First-principles data

Q: What does DFT (PBEsol) give for In2GaAlSb3As in Cm, #8?
A: The mixing energy relative to In2GaAlSb4 and In2GaAlAs4 in the Cm structure is 3.319 meV per atom.